Computed values

DFT-PBEsol gives BaTiO3 in the perovskite structure with 2 Sr and 2 Hf substituting for Ba and Ti, respectively, per 8 f.u. (one quasi-random cell, stress-free) (remark: not checked against measurements) an energy relative to 0.75 perovskite BaTiO3 + 0.25 perovskite SrHfO3 of 17.8 meV per formula unit.